Calculated properties

Compound & Space group & Case & Functional & Remark & CQ(⁹¹Zr) [MHz] & Atomic spin population (Voronoi partitioning) [electrons] \\
\hline
monoclinic ZrO2 & P21/c & Ge on Zr's site next to Ge on Zr's site, charge -1, spin 1/2, about C1 symmetry, nucleus: Zr with 7 O at 2.05 to 2.27 Å, 3.64 Å from the atom with the most spin & r2SCAN on HSE06 geometries & this charge is never the stable one & -20.2 & 0.010 \\